First-principles data

Compound & Symmetry & Case & Method & Remark & Result & experiment \\
\hline
PtPdSe4 & P21/c & (010) surface, 8.9 Å film & PBEsol & - & surface formation energy 0.59 J/m² & - \\
FeCoB$_2$ (010) surface & P2$_1$/m & slab thickness = 4.5 Å & PET-OMat-S (machine-learned potential) & - & surface formation energy 3.06 J/m² & - \\
beta-AlF$_3$ & - & neutral point defect V$_{Al}$ (site 2 of 2), fluorine-rich, 24 atoms/cell & PBE & - & formation energy 3.39 eV & - \\
niobium tungsten telluride NbWTe4 & #8 & 2D sheet, 1 layer thick & rev-vdW-DF2 & - & average DOS within approximately ±0.2 eV of the Fermi level 0.652 states/eV per atom & - \\
rutile SnO2 & P42/mnm & (100) surface, 9.5 Å film & PBEsol & - & conduction band minimum below the vacuum level 6.44 eV & SnO2 (P42/mnm): electron affinity = 4.8 eV \\
L12 LaPd3 & Pm-3m & (111) surface, 9.6 Å film & r2SCAN & - & average DOS within approximately ±0.2 eV of the Fermi level 0.299 states/eV per atom & - \\
Ga$_2$InAsSb$_2$ (100) surface & I-4m2 & slab thickness = 8.3 Å & PBEsol & - & mean nearest-neighbor separation 2.774 angstrom; z$_{max}$ − z$_{min}$ of the slab's atomic positions 5.986 angstrom; min. internuclear distance 2.583 angstrom & - \\
CaMgSi & - & (11-20) film, roughly 9 angstroms thick, using the ordered phase's crystallographic axes, outermost magnesium atoms replaced by silver & PBEsol & - & average DOS within approximately ±0.2 eV of the Fermi level 0.429 states/eV per atom & - \\
NiSeS & P21/c & (001) surface, 8.6 Å film & PBE & - & surface formation energy 0.25 J/m² & - \\
ilmenite-type MnSnO$_3$ & - & neutral point defect Mn$_{Sn}$, cell size N$_{atoms}$ = 40 & AM05 & - & total spin moment m$_s$ of the cell 3 μ_B; maximum site-projected spin moment 4.461 μ_B & - \\
CaCl2-type CaBr2 & Pnnm & - & HSE06@PBE & - & calculated band-gap energy 5.86 eV & - \\
LiZrNbCu (010) surface & Pmm2 & slab thickness = 19.5 Å & r2SCAN & - & average DOS within approximately ±0.2 eV of the Fermi level 0.840 states/eV per atom & - \\
GdYGe$_2$ (010) surface & Amm2 & slab thickness = 4.3 Å & PBEsol & - & maximum site-projected spin moment 7.048 μ_B & - \\
α-NaFeO2-type KBiS$_2$ (11-20) surface & - & slab thickness = 8.2 Å & RPBE & doubtful: it includes the strain energy of another functional's geometry & surface formation energy 0.19 J/m² & - \\
MgHg$_2$ & - & (001) film, roughly 14 angstroms thick, using the ordered phase's crystallographic axes, outermost mercury atoms replaced by lead & r2SCAN & - & average DOS within approximately ±0.2 eV of the Fermi level 0.306 states/eV per atom & - \\
ordered LiTa$_{0.5}$Nb$_{0.5}$O$_3$ & R-3 & - & MACE-MPA-0+D3(BJ) (machine-learned potential) & - & VRH shear modulus G 96.50 GPa; Young's modulus (Voigt–Reuss–Hill average) 237.5 GPa; elastic tensor component C$_{11}$ 275.2 GPa; elastic tensor component C$_{12}$ 61.57 GPa; elastic tensor component C$_{13}$ 98.93 GPa; elastic tensor component C$_{33}$ 253.2 GPa & - \\